Calculated properties

NiAs [P63/mmc], started as wurtzite
functional: SevenNet-l3i5 (machine-learned potential)
remark: doubtful
relative energy E_rel (reference: Cmc21 structure): 230.5 meV per atom

BiPd [R-3m, No. 166]
functional: MACE-MPA-0 (machine-learned potential)
relative energy E_rel (reference: Cmc21 structure): 158.5 meV per atom

alpha-stannous oxide [P4/nmm, No. 129], optimized starting from the Cmca phase
functional: MACE-MPA-0 (machine-learned potential)
remark: doubtful: it includes the strain energy of another functional's geometry
relative energy E_rel (reference: Cmc21 structure): -121.5 meV per atom

TiTaO4 [I4_1md, No. 109]
functional: GGA-PBEsol
remark: doubtful: it includes the strain energy of another functional's geometry
relative energy E_rel (reference: Cmc21 structure): -172.1 meV per atom

Al2O3 [R-3]
functional: GGA-PBE
remark: doubtful: it includes the strain energy of another functional's geometry
relative energy E_rel (reference: Cmc21 structure): 8.29 meV per atom

Na2NiO2 [Immm]
functional: GGA-PBE
relative energy E_rel (reference: Cmc21 structure): 1.76 meV per atom